HSE06 run on elpasolite Cs₂NaScCl₆, in the Cs₂NaTbCl₆ lattice (remark: doubtful) finished: m_h* (harmonic average over directions) = 2.104 m0
r²SCAN run on Pd₂NiSi₂ (space group P3m1, no. 156) finished: electronic density of states near the Fermi level (within about 0.2 eV) = 0.610 states/eV per atom
PBEsol run on Co2FeAl (space group Fm-3m) finished: volume per atom = 11.1 Å³/atom
r2SCAN+rVV10 run on α-WB (space group I4₁/amd, no. 141) finished: electronic density of states near the Fermi level (within about 0.2 eV) = 0.278 states/eV per atom
HSE06 run on Al₂Zr₂Se₃S₃ (space group Pm, no. 6) finished: electronic density of states near the Fermi level (within about 0.2 eV) = 0.240 states/eV per atom
BEEF-vdW run on SrCaAgMg (space group Pm, no. 6) finished: electronic density of states near the Fermi level (within about 0.4 eV) = 0.766 states/eV per atom
PBEsol run on Fe₂Co₃Pt (space group P3̄m1, no. 164), uniaxial strain ∥ [0001]: +2.4% finished: cell length a = 3.986 Å, length of lattice vector c = 5.131 Å, density ρ = 11.37 g/cc, ⟨d_NN⟩ = 2.410 Å, minimum distance from Co to its nearest neighbors = 2.351 Å, longest Co–neighbour distance in the first coordination sphere = 2.731 Å
r²SCAN run on Pb₅SnSe₆ (space group C2/m, no. 12) finished: volume per atom = 29.2 Å³/atom